Computed values

Sr3P6O6N8 [P-3] was studied in the RPA on formation and cohesion (on r²SCAN's orbitals), where its RPA atomization energy per atom equals 5.07 eV/atom and its formation energy from exact exchange plus RPA correlation (EXX+RPA) equals -1.70 eV/atom.